α-cristobalite SiO2(101) with 4.9 × 10¹⁴ NH2 cm⁻², etch step (*O)SiF3 + HCl(g) → *OH + SiClF3(g) (HCl breaking the last Si-O back bond; once the site has reacted with 2 HF), 1.63 nm² cell by HSE06-D3(BJ)//r2SCAN+rVV10 with a CCSD(T) cluster correction (remark: not checked against measurements; a proton is already shared or passed in the adsorbed state; the surface is metastable, as it has a lower form) => reactant adsorption energy (negative if bound) -0.74 eV